{"compound": "trigonal PtSe2 (0001) deposited on cubic Au (111)", "method": "r2SCAN+rVV10", "interface separation energy [J m-2]": 0.954, "shortest distance across the interface [Å]": 2.63, "work function of PtSe2 minus that of Au [eV]": -0.235}
{"compound": "YThN2", "space_group": "P4/mmm, #123", "system": "(001) surface", "method": "DFT (r2SCAN)", "surface energy [J m-2]": 1.22}
{"compound": "P63/mmc InGaO3(11-20) on Pm-3m BaZrO3(100)", "method": "r2SCAN+rVV10", "interface separation energy [J m-2]": 1.92, "shortest distance across the interface [Å]": 2.08, "interface dipole [eV]": 2.87}
{"compound": "hexagonal BeO (10-10) deposited on cubic NbFeSb (100)", "method": "r2SCAN+rVV10", "interface separation energy [J m-2]": 1.31, "shortest distance across the interface [Å]": 1.91, "interface dipole [eV]": -0.391}